Calculated properties

PBEsol predicts that Ba₂TiSnO₆ (space group P4/mmm) has a heat of formation of -2.80 eV atom⁻¹.